Relaxed structures from a DFT study of these cases:
- P on Si's site with added H near the interface of HfO2/SiO2 on Si(001)
- P on Si's site near the interface of HfO2/SiO2 on Si(001)

They can include metastable forms and reference structures, such as a clean host or a free molecule. Learned potentials proposed many of the starting structures, and made any amorphous part.

A periodic cell (H5Hf33O130PSi121, charge +2), relaxed in r2SCAN:
290
Lattice="10.8885 0 0 0 10.8885 0 1.0762 -0.3654 37.9438" pbc="T T T"
O 2.876 2.746 0.171
O 8.337 8.133 0.221
Si 9.485 9.284 0.233
Si 4.059 3.87 0.258
Si 2.028 7.059 0.342
Si 1.608 1.749 0.396
Si 4.126 9.407 0.387
Si 7.537 1.815 0.535
Si 7.22 6.984 0.47
Si 9.207 3.599 0.576
Si 0.268 8.162 1.513
Si 2.846 0.067 1.589
Si 5.702 2.798 1.63
Si 8.514 0.041 1.686
Si 3.06 5.481 1.692
Si 5.655 8.215 1.717
Si 0.119 2.782 1.835
Si 8.33 5.399 1.774
Si 4.293 1.393 2.947
Si 1.59 4.176 3.036
Si 9.809 6.812 2.967
Si 1.551 9.544 2.974
Si 7.059 9.595 3.013
Si 6.953 4.119 3.139
Si 4.365 6.825 3.102
Si 9.804 1.312 3.174
Si 2.943 2.749 4.348
Si 8.429 8.19 4.334
Si 5.653 0.047 4.353
Si 8.373 2.723 4.422
Si 0.247 5.508 4.403
Si 2.935 8.204 4.362
Si 0.278 -0.038 4.471
Si 5.669 5.488 4.508
Si 9.782 4.104 5.739
Si 4.305 9.566 5.733
Si 1.622 1.385 5.774
Si 7 1.378 5.759
Si 4.269 4.096 5.764
Si 1.587 6.861 5.758
Si 7.085 6.861 5.772
Si 9.754 9.515 5.774
Si 2.967 0.027 7.141
Si 8.378 0.015 7.093
Si 0.23 2.735 7.131
Si 5.644 2.747 7.106
Si 2.921 5.468 7.101
Si 8.456 5.485 7.105
Si 0.228 8.176 7.14
Si 5.697 8.228 7.107
Si 7.073 4.085 8.41
Si 4.266 6.862 8.434
Si 4.344 1.382 8.503
Si 9.714 1.37 8.478
Si 1.578 4.135 8.491
Si 9.777 6.826 8.523
Si 1.582 9.541 8.488
Si 7.055 9.574 8.501
Si 5.894 5.691 9.626
Si 11.055 -0.021 9.82
Si 2.928 2.723 9.816
Si 5.689 0.028 9.873
Si 8.347 2.736 9.864
Si 11.107 5.447 9.882
Si 2.954 8.194 9.861
Si 8.416 8.216 9.861
H 5.26 4.606 10.672
Si 1.542 1.358 11.095
Si 9.699 4.089 11.201
Si 1.598 6.812 11.211
Si 4.36 9.535 11.203
Si 7.026 1.353 11.298
Si 7.055 6.886 11.252
Si 9.723 9.558 11.281
Si 4.119 3.892 11.498
Si 2.966 0.07 12.409
Si 11.054 2.651 12.45
Si 8.339 5.442 12.575
Si 5.68 8.198 12.649
Si 11.12 8.164 12.585
Si 8.331 -0.038 12.74
P 5.668 2.655 12.737
Si 2.938 5.541 12.695
Si 1.497 4.03 13.755
Si 1.674 9.594 13.771
Si 9.733 6.808 13.944
Si 4.265 1.268 13.983
Si 9.802 1.315 13.959
Si 6.988 4.101 14.039
Si 4.269 6.945 14.089
Si 7.008 9.462 14.194
Si 2.627 2.539 15.11
Si 10.904 5.179 15.118
Si 0.569 0.164 15.197
Si 8.706 2.918 15.221
Si 3.274 8.785 15.273
Si 5.122 10.387 15.304
Si 5.813 5.746 15.353
Si 8.248 7.811 15.492
O 1.623 1.349 15.592
O 9.772 4.093 15.655
O 7.1 6.673 15.72
H 0.819 5.792 16.193
O 3.045 3.349 16.433
O 8.143 2.152 16.53
O 11.199 10.236 16.582
H 5.399 -0.025 16.686
O 5.076 5.425 16.749
O 2.481 8.648 16.712
O 8.899 8.075 16.962
Si 1.273 9.354 17.587
O 6.454 3.559 17.83
Si 7.825 2.713 18.038
Si 2.569 3.381 18
O 10.015 5.897 17.975
O 1.042 3.972 18.069
Si 5.3 4.647 18.161
Si 9.772 7.481 18.23
O 11.212 8.222 18.224
O 9.205 3.464 18.475
O 2.663 1.883 18.558
O 3.811 4.21 18.658
Si 10.478 4.487 18.675
O 1.959 10.262 18.716
O 7.382 1.519 18.992
O 5.96 5.564 19.301
Si 2.066 0.766 19.564
O 8.985 7.732 19.633
O 0.565 1.288 19.904
O 6.655 10.07 19.988
O 10.71 4.748 20.227
Si 7.516 0.543 20.276
O 9.123 0.285 20.392
Si 6.398 5.196 20.833
O 2.946 0.589 20.887
Si 10.372 1.044 21.064
O 7.838 4.523 21.064
Si 9.195 8.002 21.237
O 5.285 4.165 21.439
Hf 5.991 8.817 21.353
O 6.402 6.676 21.507
O 10.386 8.956 21.543
O 7.087 1.201 21.67
O 3.252 5.759 21.662
O 4.137 8.232 21.837
O 10.02 2.431 21.896
Hf 9.711 4.47 21.865
O 9.316 6.589 22.077
O 1.545 7.696 22.148
O 7.869 8.595 22.067
O 2.863 3.142 22.173
Si 3.89 4.372 22.204
O 11.002 0.278 22.343
Si 3.013 7.192 22.363
O 5.365 10.302 22.595
Hf 3.163 1.04 22.819
O 11.297 4.822 23.147
Hf 0.688 9.233 23.121
O 2.574 9.958 23.287
Hf 7.588 6.664 23.353
Hf 6.579 0.856 23.567
O 4.911 1.978 23.604
O 1.583 1.813 23.727
O 6.475 5.031 23.813
O 3.838 4.615 23.855
O 8.864 4.874 23.946
Hf 10.431 1.539 23.977
O 8.407 1.995 24.012
O 3.353 7.226 24.037
O 5.878 7.644 24.02
Hf 4.425 9.212 24.149
Hf 1.846 3.831 24.181
Hf 10.435 6.037 24.748
O 11.465 7.831 24.657
O 10.637 10.601 24.74
O 8.742 7.466 24.796
O 6.216 10.155 24.906
Hf 7.5 3.619 25.016
Hf 5.041 5.94 24.982
O 3.712 0.345 25.051
O 11.001 3.083 25.26
O 1.386 5.485 25.47
O 6.585 1.68 25.563
Hf 4.546 2.213 25.743
O 2.716 3.013 25.9
O 5.587 4.025 25.92
Hf 2.156 7.323 26.014
O 3.715 8.78 26.04
O 6.704 6.279 26.314
O 3.763 6.034 26.506
O 8.6 9.776 26.529
O 9.793 5.997 26.616
Hf 6.814 -0.246 26.776
Hf 8.299 7.596 26.795
Hf 10.518 10.425 26.796
O 1.452 0.782 26.851
O 7.996 3.764 26.906
O 1.277 9.123 26.869
Hf 3.013 10.481 26.912
O 9.922 1.46 27.029
Hf 0.936 2.721 27.163
O 4.689 0.886 27.355
O 6.501 8.808 27.563
Hf 6.509 4.922 27.89
O 9.972 7.948 28.026
O 1.941 6.904 28.071
O 7.267 1.133 28.201
O 10.388 3.917 28.209
O 2.243 3.791 28.322
Hf 8.874 2.499 28.378
O 4.907 3.658 28.434
Hf 3.375 5.475 28.49
O 8.02 6.179 28.549
Hf 9.953 5.858 28.756
O 5.223 6.384 28.848
O 2.767 9.723 28.865
O 10.618 10.338 28.877
Hf 0.834 8.517 28.977
Hf 5.598 1.882 29.205
O 0.924 1.87 29.351
O 7.297 3.477 29.404
Hf 5.77 8.324 29.393
O 5.406 10.476 29.653
O 3.731 1.507 29.905
O 11.068 6.943 30.12
Hf 2.357 2.97 30.202
O 9.275 1.885 30.276
O 2.909 5.115 30.381
O 7.385 8.206 30.376
Hf 3.604 10.361 30.517
Hf 10.899 0.495 30.586
O 9.536 4.669 30.746
O 4.404 8.468 30.892
O 0.928 9.368 30.885
O 5.856 2.5 31.239
Hf 7.928 3.247 31.391
O 1.945 0.865 31.61
O 1.059 3.695 31.655
Si 7.712 8.412 31.943
Si 10.58 4.51 31.959
O 3.506 3.385 32.074
O 7.076 4.93 32.082
Hf 11.165 7.87 32.127
O 9.173 7.854 32.218
O 9.884 0.096 32.281
O 2.397 7.217 32.261
O 7.459 9.96 32.316
Si 4.833 2.601 32.509
Hf 2.517 5.19 32.451
O 7.814 1.719 32.645
O 11.237 5.82 32.627
O 3.215 9.843 32.702
O 6.502 7.596 32.763
Si 8.41 0.253 32.919
O 4.261 1.125 32.905
Hf 4.06 7.958 32.949
Si 2.749 0.479 32.992
O 4.725 5.947 32.95
O 9.768 3.598 33.071
Si 6.375 5.943 33.09
O 5.446 3.319 33.844
O 11.214 8.718 33.929
O 1.931 0.783 34.32
O 2.43 5.199 34.424
O 8.269 0.069 34.549
O 7.188 5.841 34.51
Si 9.986 3.446 34.721
O 3.42 7.625 34.822
O 11.509 2.891 35.086
O 8.797 2.52 35.276
O 9.644 4.917 35.292
O 9.266 7.474 35.258
Si 10.767 8.14 35.35
Si 1.959 1.967 35.432
O 3.493 2.547 35.353
Si 5.119 2.801 35.362
Si 2.445 6.459 35.427
Si 7.817 1.25 35.545
O 6.204 1.578 35.537
Si 8.492 6.065 35.457
O 11.833 6.993 35.762
O 5.448 3.814 36.612
O 10.811 9.237 36.594
O 1.867 1.282 36.911
O 2.884 5.889 36.901
O 7.873 6.003 36.971
O 8.159 0.785 37.058
H 5.855 9.619 37.129
H 10.794 3.678 37.21
O 4.119 7.904 37.878

A periodic cell (H5Hf33O130PSi121, charge +1, net moment 1 μB), relaxed in r2SCAN:
290
Lattice="10.8885 0 0 0 10.8885 0 1.0762 -0.3654 37.9438" pbc="T T T"
O 2.878 2.712 0.142
O 8.337 8.102 0.199
Si 9.48 9.258 0.242
Si 4.055 3.841 0.265
Si 2.022 7.034 0.35
Si 1.608 1.722 0.396
Si 4.122 9.376 0.395
Si 7.531 1.788 0.542
Si 7.217 6.959 0.476
Si 9.202 3.57 0.583
Si 0.262 8.135 1.521
Si 2.842 0.038 1.592
Si 5.697 2.768 1.637
Si 8.505 0.011 1.691
Si 3.052 5.449 1.693
Si 5.651 8.184 1.723
Si 0.119 2.755 1.835
Si 8.326 5.372 1.778
Si 4.29 1.36 2.955
Si 1.587 4.146 3.043
Si 9.805 6.782 2.976
Si 1.549 9.516 2.978
Si 7.056 9.562 3.022
Si 6.95 4.089 3.144
Si 4.362 6.786 3.103
Si 9.804 1.282 3.172
Si 8.423 8.155 4.347
Si 5.648 0.006 4.363
Si 2.946 2.723 4.353
Si 8.374 2.692 4.424
Si 0.242 5.477 4.412
Si 2.93 8.165 4.359
Si 5.666 5.456 4.515
Si 0.275 10.823 4.473
Si 9.774 4.076 5.749
Si 4.307 9.505 5.735
Si 7 1.346 5.758
Si 1.626 1.357 5.77
Si 4.268 4.067 5.776
Si 1.583 6.833 5.766
Si 7.081 6.825 5.787
Si 9.751 9.486 5.778
Si 2.967 -0.024 7.117
Si 8.375 -0.017 7.097
Si 0.239 2.714 7.127
Si 5.655 2.716 7.108
Si 8.438 5.441 7.125
Si 2.927 5.455 7.112
Si 0.219 8.148 7.15
Si 5.68 8.168 7.135
Si 7.045 4.068 8.44
Si 4.335 1.332 8.464
Si 9.729 1.343 8.464
Si 1.589 4.112 8.488
Si 4.299 6.78 8.487
Si 9.76 6.798 8.529
Si 1.584 9.516 8.484
Si 7.049 9.534 8.499
Si 11.062 -0.036 9.818
Si 2.958 2.691 9.774
Si 8.363 2.707 9.836
Si 5.728 5.434 9.809
Si 2.965 8.169 9.846
Si 5.696 0.009 9.857
Si 11.113 5.435 9.881
Si 8.377 8.166 9.88
Si 1.552 1.369 11.073
Si 4.536 3.856 11.064
Si 9.686 4.087 11.184
Si 6.983 6.818 11.234
Si 1.541 6.876 11.206
Si 4.356 9.528 11.191
Si 7.076 1.312 11.276
Si 9.695 9.552 11.267
H 3.779 4.83 12.103
Si 2.967 0.083 12.385
Si 11.06 2.67 12.424
P 5.74 2.661 12.603
Si 8.333 5.457 12.56
Si 5.662 8.191 12.642
Si 11.091 8.204 12.585
Si 8.35 -0.051 12.729
Si 2.675 5.817 12.907
Si 1.445 4.063 13.771
Si 1.672 9.624 13.765
Si 9.8 1.349 13.941
Si 4.287 1.351 13.881
Si 9.716 6.827 13.926
Si 6.964 4.108 13.988
Si 4.222 7.047 14.149
Si 6.99 9.478 14.175
Si 2.647 2.582 15.061
Si 10.847 5.185 15.117
Si 0.578 0.213 15.174
Si 8.664 2.939 15.197
Si 5.779 5.759 15.316
Si 3.293 8.903 15.298
Si 5.138 10.504 15.257
Si 8.217 7.817 15.465
O 1.668 1.371 15.557
O 9.688 4.134 15.678
O 7.081 6.664 15.695
H 0.763 5.802 16.19
O 3.069 3.358 16.413
O 8.122 2.159 16.516
H 5.446 0.13 16.62
O 11.196 10.312 16.583
O 5.077 5.42 16.734
O 2.496 8.748 16.74
O 8.863 8.069 16.951
Si 1.251 9.411 17.58
O 6.456 3.568 17.857
Si 7.828 2.72 18.02
Si 2.574 3.392 17.966
O 10.011 5.913 18
O 1.046 3.982 18.053
Si 5.295 4.657 18.144
Si 9.757 7.502 18.205
O 11.189 8.258 18.187
O 2.659 1.897 18.544
O 9.208 3.465 18.474
O 3.807 4.218 18.651
Si 10.481 4.491 18.658
O 1.897 10.287 18.763
O 7.396 1.526 18.987
O 5.942 5.582 19.296
Si 2.051 0.804 19.563
O 8.985 7.759 19.627
O 0.565 1.361 19.924
O 6.663 10.085 19.99
O 10.717 4.731 20.22
Si 7.524 0.56 20.27
O 9.131 0.301 20.404
Si 6.388 5.209 20.819
O 2.94 0.626 20.887
Si 10.373 1.073 21.07
O 7.831 4.545 21.066
Si 9.191 8.017 21.226
Hf 5.992 8.827 21.339
O 5.281 4.178 21.44
O 6.39 6.687 21.505
O 10.374 8.973 21.557
O 7.088 1.215 21.668
O 3.25 5.778 21.661
Hf 9.711 4.489 21.848
O 10.006 2.446 21.921
O 4.137 8.251 21.86
O 9.315 6.603 22.07
O 1.542 7.714 22.148
O 7.862 8.602 22.062
O 2.852 3.164 22.179
Si 3.886 4.389 22.201
O 11.011 0.299 22.342
Si 3.008 7.207 22.366
O 5.372 10.31 22.588
Hf 3.154 1.058 22.813
O 11.292 4.839 23.145
Hf 0.683 9.252 23.12
Hf 7.583 6.669 23.341
O 2.572 9.976 23.286
Hf 6.574 0.868 23.559
O 4.905 1.989 23.6
O 1.579 1.83 23.732
O 6.469 5.039 23.813
O 3.835 4.631 23.854
O 8.858 4.886 23.945
Hf 10.425 1.555 23.976
O 8.4 2.001 24.02
O 3.344 7.236 24.041
O 5.876 7.648 24.026
Hf 4.425 9.221 24.136
Hf 1.842 3.847 24.177
Hf 10.429 6.049 24.742
O 11.459 7.844 24.656
O 10.632 10.612 24.736
O 8.733 7.473 24.792
O 6.214 10.164 24.9
Hf 7.496 3.629 25.014
Hf 5.039 5.95 24.982
O 3.711 0.357 25.053
O 10.995 3.098 25.26
O 1.38 5.498 25.469
O 6.577 1.688 25.562
Hf 4.542 2.221 25.74
O 2.713 3.026 25.898
O 5.584 4.034 25.921
Hf 2.153 7.335 26.009
O 3.713 8.791 26.034
O 6.7 6.287 26.317
O 3.758 6.044 26.505
O 8.597 9.783 26.526
O 9.787 6.006 26.613
Hf 6.811 -0.237 26.769
O 1.45 0.791 26.846
Hf 8.295 7.602 26.79
Hf 10.515 10.433 26.791
O 7.993 3.771 26.904
O 1.275 9.132 26.868
Hf 3.012 10.489 26.909
O 9.919 1.468 27.025
Hf 0.933 2.729 27.158
O 4.687 0.893 27.355
O 6.495 8.818 27.559
Hf 6.505 4.927 27.889
O 9.968 7.956 28.024
O 1.94 6.915 28.069
O 7.265 1.14 28.197
O 10.385 3.924 28.204
O 2.239 3.801 28.317
Hf 8.872 2.505 28.376
O 4.904 3.664 28.434
Hf 3.371 5.484 28.487
O 8.016 6.184 28.548
Hf 9.948 5.864 28.753
O 5.219 6.391 28.845
O 2.764 9.732 28.865
O 10.616 10.345 28.872
Hf 0.829 8.522 28.976
Hf 5.596 1.887 29.204
O 0.922 1.877 29.345
O 7.295 3.481 29.402
Hf 5.765 8.33 29.39
O 5.406 10.485 29.654
O 3.727 1.513 29.898
O 11.066 6.945 30.114
Hf 2.355 2.976 30.197
O 9.274 1.891 30.271
O 2.908 5.119 30.377
O 7.379 8.205 30.371
Hf 3.604 10.367 30.517
Hf 10.897 0.499 30.582
O 9.533 4.673 30.741
O 4.4 8.474 30.887
O 0.918 9.37 30.883
O 5.851 2.506 31.236
Hf 7.926 3.251 31.391
O 1.941 0.865 31.603
O 1.054 3.697 31.649
Si 7.708 8.411 31.939
Si 10.575 4.511 31.956
O 3.501 3.386 32.068
O 7.071 4.933 32.075
Hf 11.161 7.873 32.131
O 9.169 7.852 32.207
O 9.879 0.098 32.272
O 2.392 7.218 32.256
O 7.456 9.96 32.306
Si 4.829 2.602 32.507
Hf 2.513 5.191 32.451
O 7.808 1.716 32.632
O 11.233 5.821 32.622
O 3.207 9.842 32.696
O 6.498 7.596 32.759
Si 8.406 0.252 32.914
O 4.256 1.121 32.886
O 4.721 5.948 32.943
Si 2.743 0.479 32.988
Hf 4.054 7.958 32.952
O 9.762 3.595 33.063
Si 6.371 5.943 33.089
O 5.441 3.315 33.843
O 11.2 8.718 33.928
O 1.923 0.779 34.312
O 2.431 5.196 34.416
O 8.264 0.064 34.539
O 7.182 5.837 34.505
Si 9.982 3.439 34.719
O 3.412 7.618 34.816
O 11.506 2.884 35.072
O 9.257 7.465 35.246
O 3.487 2.538 35.335
O 8.79 2.511 35.261
O 9.638 4.912 35.281
Si 1.954 1.957 35.433
Si 5.114 2.792 35.364
Si 2.439 6.451 35.429
Si 10.756 8.133 35.353
Si 7.812 1.24 35.546
O 6.199 1.565 35.52
Si 8.484 6.057 35.461
O 11.823 6.98 35.739
O 5.446 3.798 36.612
O 10.807 9.221 36.597
O 1.864 1.266 36.902
O 2.873 5.876 36.895
O 7.866 5.986 36.968
O 8.157 0.774 37.05
H 5.851 9.585 37.133
H 10.773 3.64 37.206
O 4.117 7.874 37.872

A periodic cell (H5Hf33O130PSi121, charge +1, net moment 1 μB), relaxed in r2SCAN:
290
Lattice="10.8885 0 0 0 10.8885 0 1.0762 -0.3654 37.9438" pbc="T T T"
O 2.865 2.744 0.157
O 8.33 8.125 0.207
Si 9.476 9.277 0.235
Si 4.048 3.865 0.261
Si 2.021 7.054 0.343
Si 1.601 1.744 0.397
Si 4.12 9.399 0.391
Si 7.529 1.81 0.536
Si 7.214 6.977 0.471
Si 9.202 3.592 0.576
Si 0.261 8.156 1.532
Si 2.843 0.061 1.601
Si 5.695 2.792 1.644
Si 8.5 0.034 1.7
Si 3.044 5.475 1.71
Si 5.647 8.207 1.728
Si 0.11 2.777 1.843
Si 8.326 5.391 1.783
Si 4.29 1.386 2.955
Si 1.575 4.167 3.048
Si 9.8 6.803 2.975
Si 1.546 9.542 2.984
Si 7.05 9.585 3.023
Si 6.943 4.119 3.148
Si 4.356 6.819 3.112
Si 9.796 1.306 3.181
Si 5.644 0.035 4.378
Si 2.947 2.748 4.362
Si 8.361 2.716 4.438
Si 0.226 5.497 4.43
Si 2.929 8.204 4.387
Si 8.419 8.179 4.354
Si 0.274 -0.04 4.488
Si 5.66 5.486 4.531
Si 1.634 1.381 5.776
Si 6.991 1.371 5.772
Si 4.265 4.092 5.785
Si 9.748 4.099 5.764
Si 1.581 6.852 5.769
Si 7.07 6.867 5.798
Si 9.748 9.505 5.78
Si 4.303 9.553 5.767
Si 8.365 -0.006 7.107
Si 0.238 2.734 7.123
Si 5.637 2.734 7.135
Si 2.925 5.48 7.129
Si 8.403 5.467 7.149
Si 2.977 0.035 7.174
Si 0.218 8.168 7.157
Si 5.685 8.218 7.169
Si 9.735 1.355 8.439
Si 1.577 4.127 8.485
Si 7.008 4.092 8.466
Si 4.307 6.809 8.495
Si 9.755 6.814 8.524
Si 1.589 9.531 8.491
Si 7.026 9.603 8.549
Si 4.353 1.378 8.55
Si 11.052 -0.033 9.82
Si 8.387 2.735 9.785
Si 2.949 2.769 9.835
Si 5.659 5.431 9.874
Si 11.116 5.457 9.883
Si 2.98 8.198 9.864
Si 8.368 8.175 9.868
Si 5.783 0.145 9.984
Si 1.544 1.375 11.064
Si 9.694 4.093 11.162
Si 1.61 6.829 11.208
Si 6.984 6.825 11.218
Si 4.394 9.571 11.177
Si 4.265 4.121 11.286
Si 9.721 9.5 11.258
Si 7.232 1.554 11.491
Si 2.954 0.076 12.381
Si 11.033 2.636 12.43
H 8.057 2.497 12.475
Si 8.319 5.44 12.553
Si 2.939 5.526 12.644
Si 5.669 8.185 12.633
Si 11.122 8.151 12.576
P 5.562 2.771 12.669
Si 8.374 10.756 12.733
Si 1.489 4.03 13.71
Si 1.669 9.601 13.749
Si 4.236 1.331 13.911
Si 9.791 1.279 13.938
Si 9.712 6.803 13.917
Si 6.959 4.084 13.992
Si 4.246 6.941 14.061
Si 7.006 9.438 14.17
Si 2.603 2.539 15.082
Si 10.881 5.156 15.069
Si 0.566 0.174 15.187
Si 8.677 2.901 15.171
Si 3.285 8.805 15.236
Si 5.123 10.437 15.225
Si 5.811 5.734 15.318
Si 8.228 7.798 15.478
O 1.608 1.36 15.615
O 9.751 4.07 15.621
O 7.085 6.665 15.743
H 0.778 5.762 16.164
O 3.042 3.35 16.41
O 8.13 2.154 16.51
H 5.391 0.02 16.613
O 11.201 10.236 16.578
O 5.071 5.412 16.728
O 2.505 8.671 16.696
O 8.896 8.069 16.952
Si 1.283 9.352 17.558
O 6.452 3.554 17.856
Si 7.828 2.709 18.008
Si 2.572 3.376 17.967
O 10.013 5.893 17.979
O 1.044 3.961 18.067
Si 5.292 4.646 18.133
Si 9.78 7.482 18.201
O 11.225 8.215 18.207
O 2.667 1.88 18.544
O 9.204 3.456 18.473
O 3.807 4.203 18.647
Si 10.479 4.478 18.649
O 1.948 10.249 18.72
O 7.404 1.512 18.976
O 5.939 5.568 19.291
Si 2.063 0.763 19.536
O 9.001 7.734 19.623
O 0.566 1.295 19.894
O 6.659 10.071 19.98
O 10.707 4.732 20.213
Si 7.522 0.546 20.257
O 9.125 0.274 20.406
Si 6.382 5.192 20.81
O 2.938 0.595 20.873
Si 10.379 1.043 21.051
O 7.825 4.532 21.069
Si 9.194 7.996 21.221
Hf 5.991 8.809 21.323
O 5.279 4.16 21.436
O 6.381 6.669 21.502
O 10.369 8.959 21.562
O 7.083 1.205 21.654
O 3.249 5.763 21.658
Hf 9.707 4.468 21.837
O 10.017 2.424 21.896
O 4.137 8.237 21.867
O 7.858 8.58 22.049
O 9.317 6.586 22.072
O 1.541 7.699 22.145
O 2.847 3.148 22.168
Si 3.884 4.372 22.193
O 11.022 0.284 22.332
Si 3.007 7.191 22.364
O 5.379 10.29 22.578
Hf 3.148 1.042 22.794
O 11.287 4.821 23.14
Hf 0.685 9.238 23.116
Hf 7.578 6.649 23.332
O 2.574 9.962 23.281
Hf 6.573 0.855 23.543
O 4.9 1.97 23.585
O 1.58 1.817 23.726
O 3.834 4.61 23.849
O 6.465 5.02 23.814
O 8.854 4.872 23.943
Hf 10.426 1.544 23.957
O 8.401 1.992 24.006
O 3.341 7.217 24.039
O 5.874 7.629 24.026
Hf 4.427 9.203 24.125
Hf 1.839 3.833 24.169
Hf 10.425 6.038 24.73
O 11.456 7.834 24.653
O 10.629 10.606 24.73
O 8.727 7.46 24.783
O 6.212 10.153 24.892
O 3.709 0.344 25.048
Hf 7.496 3.616 25.009
Hf 5.034 5.934 24.978
O 10.992 3.08 25.253
O 6.575 1.678 25.548
O 1.375 5.486 25.462
Hf 4.537 2.21 25.721
O 2.709 3.016 25.894
O 5.581 4.021 25.925
Hf 2.149 7.323 26.003
O 3.709 8.779 26.026
O 6.694 6.28 26.317
O 3.754 6.032 26.502
O 8.596 9.776 26.518
O 9.783 5.999 26.604
Hf 6.812 -0.241 26.757
O 1.448 0.782 26.846
Hf 8.292 7.593 26.779
Hf 10.515 10.426 26.783
O 7.989 3.763 26.902
O 1.273 9.125 26.861
Hf 3.013 10.481 26.898
O 9.917 1.459 27.027
Hf 0.931 2.722 27.15
O 4.682 0.895 27.349
O 6.492 8.818 27.554
Hf 6.502 4.922 27.886
O 9.968 7.95 28.014
O 1.933 6.905 28.064
O 7.259 1.136 28.19
O 10.382 3.918 28.2
O 2.235 3.795 28.315
Hf 8.869 2.5 28.371
O 4.898 3.67 28.447
Hf 3.37 5.478 28.484
O 8.017 6.177 28.544
Hf 9.949 5.861 28.742
O 5.216 6.393 28.843
O 2.765 9.721 28.857
O 10.613 10.339 28.869
Hf 0.829 8.518 28.967
Hf 5.59 1.883 29.197
O 0.919 1.872 29.346
O 7.291 3.475 29.399
Hf 5.762 8.331 29.383
O 5.399 10.484 29.651
O 3.723 1.509 29.898
O 11.06 6.946 30.111
Hf 2.352 2.974 30.194
O 9.269 1.884 30.269
O 2.898 5.121 30.375
O 7.377 8.21 30.366
Hf 3.595 10.363 30.51
Hf 10.893 0.496 30.577
O 9.531 4.667 30.74
O 4.399 8.473 30.886
O 0.925 9.368 30.878
O 5.85 2.5 31.235
Hf 7.923 3.248 31.384
O 1.939 0.864 31.605
O 1.054 3.695 31.651
Si 7.707 8.414 31.934
Si 10.575 4.51 31.954
O 3.502 3.389 32.065
O 7.071 4.931 32.075
Hf 11.16 7.872 32.121
O 9.168 7.855 32.205
O 9.879 0.096 32.273
O 2.391 7.218 32.255
O 7.454 9.961 32.309
Hf 2.511 5.191 32.446
Si 4.828 2.603 32.504
O 7.81 1.719 32.636
O 11.231 5.821 32.618
O 3.209 9.844 32.697
O 6.499 7.597 32.755
Si 8.406 0.254 32.913
O 4.254 1.128 32.897
O 4.722 5.949 32.942
Hf 4.054 7.96 32.944
Si 2.743 0.48 32.988
O 9.764 3.598 33.066
Si 6.371 5.944 33.084
O 5.439 3.321 33.84
O 11.203 8.719 33.922
O 1.924 0.783 34.315
O 2.43 5.2 34.417
O 8.263 0.07 34.542
O 7.183 5.842 34.504
Si 9.982 3.445 34.718
O 3.415 7.624 34.814
O 11.505 2.89 35.076
O 9.259 7.472 35.247
O 3.486 2.546 35.342
O 8.791 2.518 35.266
O 9.637 4.918 35.284
Si 10.759 8.139 35.346
Si 1.954 1.964 35.43
Si 5.112 2.802 35.36
Si 2.441 6.459 35.423
Si 7.811 1.248 35.544
O 6.198 1.578 35.525
Si 8.485 6.064 35.457
O 11.826 6.989 35.744
O 5.441 3.811 36.61
O 10.807 9.23 36.592
O 1.862 1.278 36.905
O 2.876 5.89 36.895
O 7.866 6.001 36.966
O 8.152 0.784 37.052
H 5.841 9.61 37.126
H 10.782 3.667 37.205
O 4.114 7.896 37.874
